{"formula": "polar orthorhombic hafnium dioxide", "sg": "Pca21, no. 29", "case": "N-on-O substitution complexed with a C-on-O substitution (N(O)–C(O)), charge 0, spin 1/2, on the O site with 4 Hf at a mean 2.18 Å and the O site with 4 Hf at a mean 2.18 Å, about C1 symmetry, nucleus: Hf with 6 O at 2.02 to 2.25 Å and 1 N at 2.53 Å, 3.6 Å from the atom with the most spin", "xc": "r²SCAN on HSE06 geometries", "remark": "the electron may be partly the host's own", "local spin population from Voronoi analysis [electrons]": 0.023}